Within r2SCAN+U, Ca4TiO5 (R-3m) is found to have a calculated density of 3.67 g/cm³ and a formation energy with respect to competing phases of 55 meV atom⁻¹.
Within DFT (r2SCAN), CuZr2N3 (R3m) is found to have a calculated density of 6.55 g/cm³, a formation energy with respect to competing phases of 89 meV atom⁻¹ and an E_coh per atom of 6.26 eV atom⁻¹.
Co8Ir2Pd9Sn (P4/mmm) was studied in DFT (r2SCAN), where its calculated density equals 11.74 g/cm³, its formation energy with respect to competing phases equals 27 meV atom⁻¹, its E_coh per atom equals 4.70 eV atom⁻¹ and its density of states at the Fermi level equals 0.67 per eV per atom.
NaZnAs (P4/nmm) was studied in DFT (r2SCAN), where its calculated density equals 4.48 g/cm³, its formation energy with respect to competing phases equals -94 meV atom⁻¹ and its E_coh per atom equals 2.35 eV atom⁻¹.
FeHf2ZrN5 (Cm) was studied in DFT (r2SCAN), where its calculated density equals 8.93 g/cm³, its formation energy with respect to competing phases equals 28 meV atom⁻¹, its E_coh per atom equals 6.67 eV atom⁻¹ and its density of states at the Fermi level equals 0.04 per eV per atom.
LiAl(CN2)2 (Pbcn) was studied in DFT (r2SCAN), where its calculated density equals 2.39 g/cm³, its formation energy with respect to competing phases equals -3 meV atom⁻¹ and its E_coh per atom equals 5.60 eV atom⁻¹.
Within r2SCAN+rVV10, AgTaSb2S6 (P21/c) is found to have a calculated density of 5.36 g/cm³, a formation energy with respect to competing phases of 88 meV atom⁻¹, an E_coh per atom of 4.04 eV atom⁻¹ and a density of states at the Fermi level of 0.15 per eV per atom.
IrMoO5 (P21/c) was studied in r2SCAN+rVV10, where its calculated density equals 7.76 g/cm³, its formation energy with respect to competing phases equals 50 meV atom⁻¹, its E_coh per atom equals 5.55 eV atom⁻¹ and its density of states at the Fermi level equals 0.29 per eV per atom.
Within r2SCAN+U, HfTiF6 (Fm-3m) is found to have a calculated density of 4.03 g/cm³ and a formation energy with respect to competing phases of 33 meV atom⁻¹.
Mn2Si3O8 (P2221) was studied in DFT (r2SCAN), where its calculated density equals 3.02 g/cm³, its formation energy with respect to competing phases equals 43 meV atom⁻¹ and its E_coh per atom equals 5.98 eV atom⁻¹.
Bi2PtO6 (P321) was studied in r2SCAN+rVV10, where its calculated density equals 9.56 g/cm³, its formation energy with respect to competing phases equals 33 meV atom⁻¹ and its E_coh per atom equals 4.17 eV atom⁻¹.
Nb2Ni3P4 (Pnma) was studied in DFT (r2SCAN), where its calculated density equals 6.68 g/cm³, its formation energy with respect to competing phases equals -16 meV atom⁻¹, its E_coh per atom equals 5.29 eV atom⁻¹ and its density of states at the Fermi level equals 0.40 per eV per atom.
In2Al (P-1) was studied in DFT (r2SCAN), where its calculated density equals 6.14 g/cm³, its E_coh per atom equals 2.78 eV atom⁻¹ and its density of states at the Fermi level equals 0.39 per eV per atom.
AgAuRu2Se5 (P21/c) was studied in r2SCAN+rVV10, where its calculated density equals 8.70 g/cm³, its formation energy with respect to competing phases equals 53 meV atom⁻¹, its E_coh per atom equals 4.11 eV atom⁻¹ and its density of states at the Fermi level equals 0.18 per eV per atom.
ScRuSn2 (Cmcm) was studied in DFT (r2SCAN), where its calculated density equals 6.70 g/cm³, its formation energy with respect to competing phases equals 32 meV atom⁻¹, its E_coh per atom equals 4.67 eV atom⁻¹ and its density of states at the Fermi level equals 0.20 per eV per atom.
Ba2NiThO6 (R-3m) was studied in DFT (r2SCAN), where its calculated density equals 7.01 g/cm³, its formation energy with respect to competing phases equals 76 meV atom⁻¹ and its E_coh per atom equals 5.89 eV atom⁻¹.
MgFeIr2 (Fm-3m) was studied in DFT (r2SCAN), where its calculated density equals 13.83 g/cm³, its formation energy with respect to competing phases equals 16 meV atom⁻¹, its E_coh per atom equals 5.44 eV atom⁻¹ and its density of states at the Fermi level equals 0.32 per eV per atom.
Within r2SCAN+rVV10, In5As4P (R3m) is found to have a calculated density of 5.45 g/cm³, a formation energy with respect to competing phases of 4 meV atom⁻¹ and an E_coh per atom of 3.26 eV atom⁻¹.
WMo3N6 (P6322) was studied in DFT (r2SCAN), where its calculated density equals 8.61 g/cm³, its E_coh per atom equals 5.92 eV atom⁻¹ and its density of states at the Fermi level equals 0.017 per eV per atom.
Within r2SCAN+rVV10, La2Ni2Se5 (C2) is found to have a calculated density of 6.62 g/cm³, a formation energy with respect to competing phases of 65 meV atom⁻¹, an E_coh per atom of 4.94 eV atom⁻¹ and a density of states at the Fermi level of 0.24 per eV per atom.
Within r2SCAN+U+rVV10, NiFe2Cl6 (Pnnm) is found to have a calculated density of 3.51 g/cm³ and a formation energy with respect to competing phases of 31 meV atom⁻¹.
BiGaTiS5 (C2/m) was studied in r2SCAN+rVV10, where its calculated density equals 4.40 g/cm³, its formation energy with respect to competing phases equals 95 meV atom⁻¹, its E_coh per atom equals 4.10 eV atom⁻¹ and its density of states at the Fermi level equals 0.11 per eV per atom.
Ca3Ga3As4 (P21/m) was studied in DFT (r2SCAN), where its calculated density equals 4.50 g/cm³, its formation energy with respect to competing phases equals 12 meV atom⁻¹ and its E_coh per atom equals 3.57 eV atom⁻¹.
Within DFT (r2SCAN), Mn2Pd3S6 (Pmma) is found to have a calculated density of 4.40 g/cm³, a formation energy with respect to competing phases of 51 meV atom⁻¹, an E_coh per atom of 3.94 eV atom⁻¹ and a density of states at the Fermi level of 0.18 per eV per atom.